DFT results

monoclinic As₂SeS₂ [P2₁/c, monoclinic] was studied in r2SCAN+D4, where its calculated monolayer Eg,dir − Eg equals 0.03 eV, its IP of the freestanding monolayer equals 5.87 eV, its vacuum level difference across the freestanding monolayer equals 0.00 eV, its calculated bandgap difference ΔEg (isolated layer minus bulk crystal) equals 1.05 eV and its net magnetic moment per unit area of a freestanding monolayer equals 0 μB per nm².
tetragonal MgTiRh (001) [P4/nmm, tetragonal] was studied in DFT (r2SCAN), where its WF equals 2.96 eV.